Computed values

Formula, Case, Functional, Remark, "Infrared intensity (per cell, field normal to the surface) [km/mol]"
α-cristobalite SiO2(101) with 4.9 single silanols per nm², "band of the rock of CH3 bonded to O (2 modes per cell) at the reacting site after the step O-H* + SiMe3(OMe) → O-SiMe2(OMe)* + CH4, 1.6 nm² cell", PBEsol, not checked against measurements; the product may have lower forms, 3.0